compound & symmetry & method & calculated bandgap energy [eV] \\
\hline
LiCaYBr6 & P-31c & r2SCAN+rVV10 & 4.44 \\